Computed values

Formula, System, Functional, Remark, Result
CH2CHCH2 adlayer on the Si-terminated PtSi(011) surface (axes b < a < c), surface cell area 1.58 nm², rev-vdW-DF2, -, work function (6.3 per nm²) 4.21 eV; mean Bader charge per adsorbate (6.3 per nm²) -0.52 e
SiCl* on Co(0001), surface cell area 0.85 nm², rev-vdW-DF2, "at best metastable in rev-vdW-DF2; a forced packing, past saturation", work function (11.8 per nm²) 5.19 eV; mean Bader charge per adsorbate (11.8 per nm²) 0.23 e; work function (12.9 per nm²) 5.11 eV; mean Bader charge per adsorbate (12.9 per nm²) 0.24 e